Calculated properties

decomposition of adsorbed SiH(CH3)3 to adsorbed SiH(CH3)2 and adsorbed CH3 on Ru(0001) with 11.8 preadsorbed Si atoms per nm², simulation cell of 1.02 nm² in the surface plane; optB88-vdW//rev-vdW-DF2 (remark: the same calculation in rev-vdW-DF2 missed its lab check on clean surfaces' barriers; the barrier may be too high, as the path starts above the reactants' lowest state; counts from the reactant's rearranged layer; the top may be too high, as its layer is in a higher form than the reactant's; the clean surface's value is doubtful; it binds differently on the clean surface); change in transition-state energy from the clean surface, with both energies relative to the gas 0.43 eV
elementary step (CH3)3CNH2* → CH3C(CH2)(CH3)NH2* + H* on NH-covered Rh(111) with 7.9 preadsorbed NH per nm², simulation cell of 1.01 nm² in the surface plane; rev-vdW-DF2 (remark: this method missed its lab check on clean surfaces' barriers; the layer rearranges into a higher form than its reference, and a lower one may exist; it binds differently on the clean surface); change in transition-state energy from the clean surface, with both energies relative to the gas 1.85 eV